crystal, symmetry, case, method, mean atomic volume [Å³ per atom]
Al₂GeSe, I4̄2d, (001) plane strained biaxially by -2.4%, GGA-PBEsol, 23.2
CaScSn₆, P4/mmm, -, GGA-PBEsol, 24.7